- Sc5Al3 [#123], neutral scandium antisite on the aluminum site (site 1 of 2), 32-atom host supercell: r2SCAN+rVV10 N(E) within ~0.4 eV of EF 0.896 states/eV per atom
- CsLiI2 [Immm], (001) surface, 8.6 Å film: PET-OMat-S (machine-learned potential) E_surf 0.13 J m-2
- La3Cu2 [I4/mmm]: MACE-MPA-0 (machine-learned potential) elastic tensor component C44 19.43 GPa, polycrystalline Poisson's ratio ν (Hill average) 0.306, longitudinal wave velocity of the polycrystalline aggregate 3.067 km s⁻¹, isotropic aggregate VS 1.621 km s⁻¹, Debye temperature from elastic constants 180.2 K
- ZrTi5C6 [#123], neutral carbon-site vacancy (site 3 of 4), 48-atom simulation cell, with respect to the elemental phases: GGA-PBEsol ΔEf 0.42 eV
- MgPd2Zn [I4/mmm], neutral N interstitial, 32-atom cell: r2SCAN+SOC N(E) within ~0.4 eV of EF 0.241 states/eV per atom
- Ti2Co3Ni4Al5 [#99], iridium substitutional on cobalt (site 2 of 3), x_Ir = 16.7%: r²SCAN unit-cell parameter a 2.840 Å, unit-cell edge length c 21.13 Å, avg. dopant–NN distance (8 neighbors) 2.520 Å, atomic volume change ΔΩ/Ω0 1.649 %
- Ta3MoAs4P4 [#8], neutral tantalum-site vacancy (next to 5 As, 3 P and 3 Ta), 36-atom host supercell: GGA-PBEsol N(E) within ~0.4 eV of EF 0.337 states/eV per atom
- ScHfN2 [#194], neutral nitrogen-site vacancy, 32-atom host supercell: GGA-PBEsol N(E) within ~0.4 eV of EF 0.282 states/eV per atom